{"formula": "tetragonal Al3Nb", "sg": "I4/mmm", "case": "Nb-on-Al antisite, D022, mult. 4, site sym. -4m2", "xc": "PBEsol + dilute-defect thermodynamics", "remark": "not checked against measurements", "E_f^eff (300 °C, stoichiometric) [eV]": 2.33, "apparent defect formation energy at 300 °C, 0.2 at.% excess Al [eV]": 4.65, "apparent defect formation energy at 300 °C, 0.2 at.% excess Nb [eV]": 0.59}
{"formula": "monoclinic AuAl", "sg": "P2_1/m", "case": "Au monovacancy, 2-fold Wyckoff position on a mirror plane (site symmetry m), lowest form of this kind found, cell angle β of 92°", "xc": "RPBE + dilute-defect thermodynamics", "remark": "the same calculation in r2SCAN missed its lab check on diffusion in compounds", "E_f^eff (300 °C, stoichiometric) [eV]": 0.65, "apparent defect formation energy at 300 °C, 0.2 at.% excess Al [eV]": 0.30, "apparent defect formation energy at 300 °C, 0.2 at.% excess Au [eV]": 1.21}
{"formula": "tetragonal Os2Al3", "sg": "I4/mmm", "case": "Al self-interstitial, Al-Al split interstitial at an Al site, axis close to ⟨010⟩", "xc": "PBEsol + dilute-defect thermodynamics", "remark": "not checked against measurements; uses lower magnetic states in which it wasn't relaxed", "E_f^eff (300 °C, stoichiometric) [eV]": 5.13, "apparent defect formation energy at 300 °C, 0.2 at.% excess Al [eV]": 4.59, "apparent defect formation energy at 300 °C, 0.2 at.% excess Os [eV]": 5.68}